DFT results

Task: estimate the SG4 result for GaAg$_{8}$ in #139 (remark: doubtful: it includes the strain energy of another functional's geometry).
Answer: E$_{form}$ -0.02 eV per atom

Q: What does HSE give for Pt$_{2}$La$_{7}$Te$_{2}$ in #44?
A: The DOS near E$_{F}$ (about ±0.4 eV) is 0.794 states/eV per atom.

Q: What does HSE give for the (100) surface of FePtNi2 in I4/mmm (7.3 Å film) (remark: doubtful: the cells may be in different spin or electronic states, so their differences needn't come from the stated change)?
A: The net magnetization is 1.38 μ_B/atom.

Q: What does DFT-LDA give for the point defect $\mathrm{F_{O}}$ in tetragonal yttrium oxychloride (1/8 substitution) (remark: doubtful: it includes the strain energy of another functional's geometry)?
A: The substitutional energy is 1.94 eV.

Task: estimate the GGA-PBEsol result for Au$_{2}$Ti in #139.
Answer: computed band gap E$_{g}$ 0.00 eV

Task: estimate the r²SCAN result for the point defect $\mathrm{Zr_{Ti}}$ in SnTi$_{2}$Sr$_{3}$O$_{9}$ in #164 (1/4 substitution).
Answer: cell length a 5.650 Å, length of lattice vector c 6.936 Å, ⟨d⟩ from the doped site to its 6 NNs 2.057 Å and ΔV/V (per-atom volumes) 3.054 %

Q: What does r²SCAN give for the (0001) surface of Au2Sb in P63/mmc (4.3 Å film)?
A: The surface energy is 1.18 J m⁻².

Q: What does HSE give for the SbGaS$_{2}$Te(010) surface in #9 (thickness t = 13.9 Å)?
A: The ionization potential (IP) is 5.62 eV.

Q: What does r²SCAN give for Ge substituting for Si in Ca2Pd3Si in R-3m (1 in 4)?
A: The DOS near E$_{F}$ (about ±0.4 eV) is 0.343 states/eV per atom.

Q: What does r²SCAN give for Bi on the Ir site in hexagonal Ca5Ir3O12 in P-62m (1 in 6) (remark: doubtful)?
A: The substitutional energy is -0.41 eV.

Task: estimate the r2SCAN+rVV10+SOC result for the point defect $\mathrm{C_{S}}$ (site 1 of 3) in HgCu$_{2}$SiS$_{4}$ in #31 (1/16 substitution).
Answer: computed widest gap in the density of states around E$_{F}$ 0.749 eV and computed E$_{LUMO}$ − E$_{HOMO}$ 0.000 eV

Q: What does GGA-PBEsol give for Ta4Pt2CoNiCu4Al4 in I-42m?
A: The E$_{form}$ is -0.35 eV per atom.

Task: estimate the HSE12s result for the Ru$_{2}$HfGe(110) surface in #225 (thickness t = 4.4 Å) (remark: doubtful: it includes the strain energy of another functional's geometry).
Answer: surface energy 2.31 J m⁻²

Q: What does r2SCAN+D3(BJ) give for the (110) surface of Ag4Cu in P4/mmm (6.1 Å film)?
A: The DOS near E$_{F}$ (about ±0.2 eV) is 0.287 states/eV per atom.

Task: estimate the r2SCAN+D3(BJ) result for the neutral point defect $\mathrm{S_{Ag}}$ in AgMgCsS$_{2}$ in #67 (cell size N$_{atoms}$ = 30).
Answer: computed widest gap in the density of states around E$_{F}$ 2.275 eV and computed E$_{LUMO}$ − E$_{HOMO}$ 0.448 eV

Task: estimate the optB88-vdW result for the neutral point defect $\mathrm{V_{Se}}$ (site 3 of 3) in TiZr$_{2}$Se$_{6}$ in #164 (cell size N$_{atoms}$ = 36).
Answer: computed E$_{LUMO}$ − E$_{HOMO}$ 0.000 eV